First-principles data

Calculations on ordered GaSb₀.₅P₀.₅ (space group I4̄2d) (pair: P Sb) with PET-MAD scaled to r2SCAN+rVV10, in a cluster expansion on structures that the potential relaxed and DFT didn't yield a disordering temperature by a learned potential's cluster expansion, scaled to DFT of 600 K, a temperature of full disorder by a learned potential's cluster expansion, scaled to DFT of 620 K, a share of antisites at 1000 K by a learned potential's cluster expansion, scaled to DFT of 49.8 % and an ordering energy by a learned potential's cluster expansion, scaled to DFT of 19 meV per atom.
With PET-MAD scaled to r2SCAN+rVV10, in a cluster expansion on structures that the potential relaxed and DFT didn't, we obtain for LaGeBi (space group Cmcm) (pair: Bi Ge) a disordering temperature by a learned potential's cluster expansion, scaled to DFT of 2280 K, a share of antisites at 1000 K by a learned potential's cluster expansion, scaled to DFT of 4.8 % and an ordering energy by a learned potential's cluster expansion, scaled to DFT of 92 meV per atom.